{"formula": "clean p(2×2)-reconstructed Ge(100) surface with asymmetric (buckled) dimers after uptake of 9.4 I atoms/nm²", "case": "reaction I(g) → I(surface), 1.28 nm² cell", "xc": "RPBE//r2SCAN+rVV10", "remark": "r2SCAN+rVV10 missed its lab check on metals; a rebuilt layer, which a real surface needn't reach", "mean reaction energy (from zero up to this coverage) [eV]": -1.64}
{"formula": "monoclinic HfO2", "sg": "P21/c", "case": "W-for-Hf substitution adjacent to the O vacancy, charge 0, spin 1, on the O site with 4 Hf at a mean 2.20 Å, about C1 symmetry, nucleus: Hf with 6 O at 2.02 to 2.24 Å, 3.36 Å from the atom with the most spin", "xc": "PBEsol on HSE06 geometries", "net spin on the atom (in its Voronoi cell) [electrons]": 0.005}
{"formula": "TS-2 of the water attack cleaving the Si–Si bond in Si(SiH3)F2-SiH3, a silicon cluster model, in aqueous solution", "case": "4 further explicit waters, in pure water, associative path; at this point: Si-Si breaks and H transfer", "xc": "ωB97M-V/SMD//B3LYP-D4", "Si-Si Wiberg bond order (bond to the leaving group)": 0.14, "intrinsic atomic orbital charge on the central Si [e]": 1.57, "intrinsic atomic orbital charge on the leaving Si [e]": -0.25}
{"formula": "amorphous mixed oxide of indium, gallium and zinc in the atomic proportions 1:4:1", "case": "Ga atom (bonded to 5 O at 1.89 to 2.05 Å), defect-free, quenched sample 7", "xc": "LAK on r2SCAN geometries", "remark": "such values missed their lab check; a learned potential made the glass", "quadrupole coupling C_Q of ⁷¹Ga [MHz]": 16.0}
{"formula": "reaction Ti(CH3CH(CH3)O)* → Ti(CH3C(CH3)O)* + H* on Si/Ti-terminated C54-TiSi2(131) (axes a < b < c)", "xc": "rev-vdW-DF2", "remark": "this method puts whole depositions too far uphill", "reaction energy (each species adsorbed separately) [eV]": 0.39}
{"formula": "otherwise clean GaSb(110)", "case": "reaction PH3(g) + Cl* → PH2* + HCl(g) (exchange with a surface group; the molecule's H atom bonds to the surface group's Cl atom, and the rest of the molecule stays on the surface) at a surface Ga atom, a neighbouring Sb bears H, 1.58 nm² cell", "xc": "r2SCAN+rVV10", "remark": "the saddle may be that of another motion", "H-Cl distance at the transition state (a bond that the reaction forms) [Å]": 1.32, "P-H distance at the transition state (a bond that the reaction breaks) [Å]": 2.92, "Ga-Cl distance at the transition state (a bond that the reaction breaks) [Å]": 2.72, "lower bound on the transition state's imaginary frequency [cm-1]": 222}
{"formula": "IM2 in H3PO4-assisted H2O cleavage of the Si–O bond of the SiO2 model cluster SiF3–OSi(OSiH3)3 in water", "case": "3 further explicit waters, etchant at 1 mol/L, associative path; at this point: adduct", "xc": "B3LYP-D4/C-PCM", "Si-O distance (bond to the leaving group) [Å]": 1.655}
{"formula": "rearranged form of fluorinated α-Al2O3(1-102), with terminal F and bridging F, after replacing 3.3 O per nm² by 2 F each", "case": "reaction O(surface) + 2 HF(g) → 2 F(surface) + H2O(g), 1.22 nm² cell", "xc": "rev-vdW-DF2//r2SCAN+rVV10", "remark": "not checked against measurements; a rebuilt layer, which a real surface needn't reach", "mean reaction energy (from zero up to this coverage) [eV]": -1.53, "mean reaction energy (from 2.5 per nm² up to this coverage) [eV]": -1.20}
{"formula": "Mo(CH3C(O)CC(CH3)O)(acac) adsorbed on Mo(110) precovered with 11.4 O per nm²", "case": "1.75 nm² cell, acac: acetylacetonate", "xc": "r2SCAN+rVV10//rev-vdW-DF2", "remark": "the same calculation in rev-vdW-DF2 missed its lab check on clean surfaces; the layer rearranges into a higher form than its reference, and a lower one may exist; an adsorbed state may be short-lived; the layer has a lower arrangement that the search missed", "formation energy (against Mo(s), CH4(g), H2O(g) and H2(g)) [eV]": 10.58, "change in adsorption energy from the clean surface (positive if weaker) [eV]": 4.17}
{"formula": "gas-phase dissociation NbPhCl4⁻ → NbPhCl3 + Cl⁻", "xc": "ωB97M-V//ωB97X-D3(BJ)", "remark": "not checked against measurements", "dissociation energy at 0 K [eV]": 2.46}
{"formula": "hydroxylated monoclinic ZrO2(-111) surface bearing 2.3 terminal OH, 2.3 bridging OH and 2.3 H2O per nm²", "case": "reaction O-H* + Si2Cl6 → O-Si(SiCl3)Cl2* + HCl (first ligand exchange; SiCl3 = trichlorosilyl), 1.33 nm² cell", "xc": "RPBE//r2SCAN+rVV10", "remark": "not checked against measurements; other bonds change too", "reaction energy (from the separated reactants to the separated products) [eV]": 0.20, "reaction energy (from the separated reactants to the adsorbed products, before desorption) [eV]": 0.25, "desorption energy of the gaseous product [eV]": -0.06}
{"formula": "MnCl2 (10-14) surface", "case": "reaction Mn* + 2 Cl* + CH3OH(g) → Mn vacancy + MnCl(OCH3)(g) + HCl(g) at a top Mn atom (originally bonded to 5 Cl), 1.58 nm² cell", "xc": "rev-vdW-DF2//r2SCAN+rVV10", "remark": "r2SCAN+rVV10 missed its lab check on which materials etch", "overall reaction energy per atom removed [eV]": 3.01}
{"formula": "free-standing Hf0.5Zr0.5O2 slab (parent phase: polar orthorhombic Pca21, orientation: (111), cation layers: 6)", "case": "polar axis c, Hf and Zr in alternate planes, with 1 × (OH⁻ added on the positive face and H⁺ added on the negative face), doped with 1 Si for Hf per 45 Å² cell, dopants in the middle layers", "xc": "r2SCAN+rVV10", "remark": "not checked against measurements; sensitive to the arrangement of H; the k-mesh can miss a band edge", "ionisation energy (polarization's positive face) [eV]": 6.60, "ionisation energy (polarization's negative face) [eV]": 5.63, "electron affinity (polarization's positive face) [eV]": 2.78, "electron affinity (polarization's negative face) [eV]": 1.82, "calculated band gap (counting any surface states) [eV]": 3.81}
{"formula": "reaction ZrHF3* + H* → ZrF3* + H2* on Al-terminated D023-ZrAl3(110)", "xc": "optB88-vdW//rev-vdW-DF2", "remark": "this method puts whole depositions too far uphill", "reaction energy (each species adsorbed separately) [eV]": 1.06}
{"formula": "CoSi2", "sg": "Fm-3m", "case": "randomly placed interstitial C atoms, 2.9 per 100 lattice sites, begun on the site that a learned potential chose", "xc": "r2SCAN on PBEsol geometries", "remark": "the interstitials may not be on their most stable site; not fully relaxed", "change in energy per interstitial (if begun instead near sites of Co, with those atoms pushed between the sites) [eV]": -0.19, "change in energy per interstitial (if begun instead on the site that a DFT search chose) [eV]": -0.13}
{"formula": "decomposition of surface-bound Ir(CH2CHCH2)3 to surface-bound Ir(CH2CHCH2)2(CH2CHCH) and H on Ir(211) with 7.7 coadsorbed NH per nm²", "case": "1.82 nm² cell", "xc": "harmonic transition-state theory on RPBE//rev-vdW-DF2", "remark": "the layer rearranges into a higher form than its reference, and a lower one may exist; may be too fast, as any rise to the separated fragments isn't counted", "log10 of the reaction probability per collision from the gas (300 °C, if the layer doesn't block it)": -26.2}
{"formula": "amorphous In-Ga-Zn oxide (In:Ga:Zn = 2:1:3)", "case": "O atom (bonded to 2 Ga and 1 Zn; 1.63 Å from the defect) at an O vacancy holding two H (charge +2; as one H on metal and a hydroxyl; the missing O was bonded to 1 Ga and 3 Zn; nearest metals Zn at 1.9 Å, Zn at 2.0 Å, Zn at 2.3 Å, Ga at 3.1 Å and Zn at 3.4 Å)", "xc": "DFT-r2SCAN", "remark": "not checked against measurements; a learned potential made the glass; without the cell's charged background, about 0.2 eV higher per unit of positive charge; with the core hole its sign may differ", "initial-state O 1s binding-energy shift (relative to its element's mean in the defect-free film) [eV]": 0.56, "initial-state O 1s binding-energy shift (relative to the same atom without the defect) [eV]": 0.23}
{"formula": "hexagonal wurtzite-phase CdSe, space group P6₃mc (No. 186), with In on 6.25% of the Cd sites (1.1×10^21 cm^-3)", "case": "periodic array of neutral dopants, at the undoped r2SCAN+rVV10 lattice, no spin-orbit coupling", "xc": "HSE06 on r2SCAN geometries", "remark": "not checked against measurements", "mean energy of the In s level in the conduction band (above the valence band edge) [eV]": 2.85, "bottom of the In s level in the conduction band (above the valence band edge) [eV]": 2.85, "top of the In s level in the conduction band (above the valence band edge) [eV]": 2.85, "filling of the In s level in the conduction band [%]": 0.0, "share on In of the In s level in the conduction band [%]": 37}
{"formula": "(101) face of alpha-cristobalite SiO2 carrying 4.9 hydroxyls per square nanometre as single silanols", "case": "N atom (in C2H9N2Si; bonded to 2 C and Si; accepting an H bond from O) of the adsorbed product of the step O-SiH(NMe2)2* + NH3 → O-SiH(NH2)(NMe2)* + HNMe2 (earlier: SiH(NMe2)3 binds at O-H and loses NMe2 as HNMe2), coverage 0.61 per nm²", "xc": "r2SCAN ΔSCF on r2SCAN+rVV10 geometries", "remark": "its lab check passed, but had no case like this; the product may have lower forms", "core-level N 1s binding energy (from the vacuum level of the adsorbate-free surface, calibrated to one measured line) [eV]": 404.37}
{"formula": "amorphous In-Ga oxide (In:Ga = 1:2)", "case": "In atom (neighbours O at 2.11, 2.19, 2.19, 2.24, 2.24, 2.38 and 2.51 Å; nearest metal Ga at 3.19 Å; 3.24 Å from the defect) at interstitial H (charge +1; as a hydroxyl; nearest metals Ga at 2.3 Å, Ga at 2.4 Å, In at 2.5 Å, Ga at 3.0 Å and In at 3.0 Å)", "xc": "LAK ΔSCF on r2SCAN geometries", "remark": "not checked against measurements; a learned potential made the glass; without the cell's charged background, about 0.2 eV higher per unit of positive charge", "core-level In 3d binding-energy shift (relative to its element's mean in the defect-free film) [eV]": 0.45}
{"formula": "orthorhombic antipolar Hf0.75Zr0.25O2 (space group No. 61, Pbca) containing aluminum on 6.25% of its cation sites and charge-balancing oxygen vacancies on 1.56% of its O sites", "case": "stress-free, one quasi-random Hf23Zr7Al2O63 cell", "xc": "r2SCAN+rVV10", "effective coordination number of Al": 4.8, "mean bond length of Al [Å]": 1.909, "effective coordination number of Hf": 6.8, "mean bond length of Hf [Å]": 2.131, "effective coordination number of Zr": 6.5, "mean bond length of Zr [Å]": 2.133}
{"formula": "InAl3As4", "sg": "P-43m", "case": "Li interstitial, an ordered alloy", "xc": "DFT-r2SCAN", "Bader charge of the Li atom (defect charge +1) [e]": 0.87}
{"formula": "2H-MoS2 (P63/mmc) with Se on 6.25% of the S sites (2.3×10²¹ cm⁻³)", "case": "bulk layered crystal, periodic array of neutral dopants, at the undoped r2SCAN+rVV10 lattice, no spin-orbit coupling", "xc": "HSE06 on r2SCAN+rVV10 geometries", "remark": "not checked against measurements", "number of free carriers per dopant in the host's bands": 0.00, "calculated band gap of the undoped host [eV]": 1.489, "calculated gap between the doped cell's filled and empty bands (at the sampled k-points) [eV]": 1.446}
{"formula": "the reaction CH2CHCCH* → CH2CHCC* + H* on Si/Ti-terminated Ti5Si3(0001)", "xc": "harmonic transition-state theory on rev-vdW-DF2", "remark": "this method missed its lab check on barriers; the program warned about an electronic state", "log10 of the forward rate constant in s⁻¹ (200 °C)": -0.4, "log10 of the forward rate constant in s⁻¹ (300 °C)": 2.0, "log10 of the forward rate constant in s⁻¹ (400 °C)": 3.7, "log10 of the backward rate constant in s⁻¹ (300 °C, per site at unit coverages)": -2.5, "log10 of the reaction probability per collision from the gas (300 °C)": 0.0}